Calculated properties

## Sc transport along the Σ11 (113)/[1-10] symmetric tilt grain boundary in face-centred cubic Rh
DFT (PBEsol) results
remark: the same calculation in r2SCAN missed its lab check
energy of substitutional Sc relative to the lowest-energy Sc configuration there: 0.00 eV
energy of the Sc_Rh–V_Rh pair relative to the most stable Sc state there: 0.90 eV